First-principles data

PET-OMat-S (machine-learned potential) gives a hafnium-for-zirconium substitution (next to 6 Cu and 6 P) in Zr₃Fe₂Cu₂P₄ (P3̄m1, no. 164) (1 out of 9) a substitution energy of 0.41 eV.

BEEF-vdW predicts that a bromine-for-arsenic substitution in gallium arsenide (1 out of 27) (remark: doubtful: it includes the strain energy of another functional's geometry) has a substitution energy of 0.77 eV.

SevenNet-0 (machine-learned potential) gives Ca substituting for Y in YRu2CP (C2/c) (1 in 6) a substitution energy of 0.94 eV.

DFT (r2SCAN) predicts that a silicon-for-germanium substitution in hexagonal MnCoGe (1 out of 12) has a substitution energy of -0.53 eV.

DFT (r2SCAN) gives a selenium-for-cadmium substitution in chalcopyrite cadmium tin arsenide (I4̄2d, no. 122) (1 out of 8) (remark: doubtful) a substitution energy of 1.89 eV.

r2SCAN+SOC predicts that Sn substituting for In in Hf2Nb2In (I4/mmm) (1 in 5) (remark: doubtful: it includes the strain energy of another functional's geometry) has a substitution energy of -0.23 eV.

DFT (PBEsol) gives a platinum-for-nickel substitution in TiNiAl₅ (P4/mmm, no. 123) (1 out of 4) a substitution energy of -0.71 eV.

r2SCAN+D3(BJ)-ATM predicts that a phosphorus-for-sulfur substitution (site 1 of 7) in Hf₂Zr₂S₇Se (P3m1, no. 156) (1 out of 28) has a substitution energy of 2.96 eV.

hybrid DFT (HSE06) gives an antimony-for-zirconium substitution in dizirconium silicide (I4/mcm, no. 140) (1 out of 16) (remark: doubtful: it includes the strain energy of another functional's geometry) a substitution energy of 1.34 eV.

MACE-MPA-0 (machine-learned potential) gives Na substituting for Li in LiInP2O7 (P21) (1 in 6) a substitution energy of 0.27 eV.

DFT (r2SCAN) predicts that a chlorine-for-selenium substitution (next to 1 Ti and 2 Zr) in ZrTiSe₄ (P2/m, no. 10) (1 out of 16) (remark: doubtful: it includes the strain energy of another functional's geometry) has a substitution energy of -0.90 eV.

hybrid DFT (HSE06) predicts that a sodium-for-nickel substitution in L12 Ni₃Fe (1 out of 24) (remark: doubtful: it includes the strain energy of another functional's geometry) has a substitution energy of 2.93 eV.

DFT (r2SCAN) predicts that an iridium-for-ruthenium substitution in RuAgF₆ (P3̄1c, no. 163) (1 out of 6) (remark: doubtful) has a substitution energy of 2.04 eV.

DFT (PBEsol) gives an indium-for-tantalum substitution in tantalum arsenide (I4₁md, no. 109) (1 out of 18) a substitution energy of 3.47 eV.

DFT (r2SCAN) gives a zirconium-for-titanium substitution in TiNb₃ (P4/mmm, no. 123) (1 out of 8) a substitution energy of 0.25 eV.

DFT-LDA predicts that Br substituting for S (site 1 of 2) in 4H-ZnS (P63mc) (1 in 16) has a substitution energy of 2.03 eV.

hybrid DFT (HSE06) predicts that In substituting for Au in Ca4AuGa3 (Pmm2) (1 in 4) has a substitution energy of 0.57 eV.

MACE-MPA-0 (machine-learned potential) gives Nb substituting for Ti in Ti6Pt7Al16 (Fm-3m) (1 in 6) a substitution energy of 0.16 eV.

DFT (PBEsol) gives a zinc-for-iron substitution in Fe₂PtPdSi₂ (P4mm, no. 99) (1 out of 8) a substitution energy of 0.65 eV.

BEEF-vdW predicts that a selenium-for-arsenic substitution in Sc₃AsTe₃ (P2₁/m, no. 11) (1 out of 4) (remark: doubtful: it includes the strain energy of another functional's geometry) has a substitution energy of -0.71 eV.

MACE-MPA-0 (machine-learned potential) gives a lead-for-gallium substitution in Ga₂Si₂O₇ (P2₁/c, no. 14) (1 out of 8) a substitution energy of 3.11 eV.

r2SCAN+SOC gives a lead-for-aluminum substitution (3-fold site) in Sr₅Al₅Sn (P6̄m2, no. 187) (1 out of 20) a substitution energy of -0.58 eV.

hybrid DFT (HSE06) predicts that a cadmium-for-aluminum substitution in MoSi2-type Cr₂Al (1 out of 9) has a substitution energy of 2.18 eV.

DFT (PBEsol) predicts that a vanadium-for-yttrium substitution in tetragonal yttrium disilicide (1 out of 10) has a substitution energy of 3.04 eV.